Computed values

[LAK on r2SCAN geometries] a-In–Ga–Zn–O with cation ratio In:Ga:Zn = 3:1:1, In atom (bonded to 5 O; 3.04 Å from the defect) at interstitial H (charge +1; as a hydroxyl; nearest metals Ga at 2.6 Å, In at 2.6 Å, In at 2.6 Å, In at 3.0 Å and Zn at 3.2 Å) (remark: such values missed their lab check, which had only other elements; a learned potential made the glass): quadrupole coupling C_Q of ¹¹⁵In = 272 MHz
[HSE06 on r2SCAN geometries] a-In–Ga–Zn–O with cation ratio In:Ga:Zn = 5:1:6, In atom (bonded to 6 O; 3.75 Å from the defect) at an O vacancy holding two H (charge 0; as two H on metals; the missing O was bonded to 2 In and 1 Ga; nearest metals Ga at 1.8 Å, In at 2.1 Å, Zn at 3.0 Å, In at 3.2 Å and Zn at 3.4 Å) (remark: such values missed their lab check, which had only other elements; a learned potential made the glass; includes a lasting rearrangement of the glass): quadrupole coupling C_Q of ¹¹⁵In = 264 MHz
[DFT-r2SCAN] indium zinc oxide (amorphous, 1 In per 2 Zn), In atom (bonded to 6 O at 2.09 to 2.36 Å), defect-free, melt-quenched sample 1 (remark: such values missed their lab check, which had only other elements; a learned potential made the glass): quadrupole coupling C_Q of ¹¹⁵In = 268 MHz, field-gradient asymmetry η = 0.73
[r2SCAN with semicore states] amorphous In-Ga-Zn oxide (In:Ga:Zn = 1:3:2), In atom (bonded to 6 O at 2.12 to 2.36 Å), defect-free, quenched sample 2 (remark: such values missed their lab check, which had only other elements; a learned potential made the glass): quadrupole coupling C_Q of ¹¹⁵In = 170 MHz
[HSE06 on r2SCAN geometries] a-In–Ga–Zn–O with cation ratio In:Ga:Zn = 2:1:3, In atom (bonded to 5 O; 2.66 Å from the defect) at interstitial H (charge -1; as a hydroxyl; nearest metals Zn at 2.5 Å, Zn at 2.5 Å, Zn at 2.6 Å, In at 2.7 Å and In at 2.7 Å) (remark: such values missed their lab check, which had only other elements; a learned potential made the glass; metals trap two of the electrons, and in HSE06 such forms are almost never as stable as charge +1; includes a lasting rearrangement of the glass): quadrupole coupling C_Q of ¹¹⁵In = -330 MHz
[LAK on r2SCAN geometries] amorphous In2O3, In atom (bonded to 6 O; 3.67 Å from the defect) at interstitial H (charge -1; as H on metal; nearest metals In at 1.9 Å, In at 2.0 Å, In at 2.8 Å, In at 2.8 Å and In at 3.3 Å) (remark: such values missed their lab check, which had only other elements; a learned potential made the glass; usually not the lowest form at this charge): quadrupole coupling C_Q of ¹¹⁵In = -99 MHz
[DFT-r2SCAN] a-In–Ga–Zn–O with cation ratio In:Ga:Zn = 1:2:1, In atom (bonded to 6 O; 3.68 Å from the defect) at interstitial H (charge -1; as H on metal; nearest metals Zn at 1.7 Å, Ga at 1.9 Å, Ga at 2.5 Å, Ga at 2.8 Å and Zn at 3.1 Å) (remark: such values missed their lab check, which had only other elements; a learned potential made the glass; usually not the lowest form at this charge; includes a lasting rearrangement of the glass): quadrupole coupling C_Q of ¹¹⁵In = 179 MHz, field-gradient asymmetry η = 0.78
[LAK on r2SCAN geometries] indium gallium oxide (amorphous, 1 In per 1 Ga), In atom (bonded to 5 O at 2.09 to 2.23 Å), defect-free, melt-quenched sample 3 (remark: such values missed their lab check, which had only other elements; a learned potential made the glass): quadrupole coupling C_Q of ¹¹⁵In = 204 MHz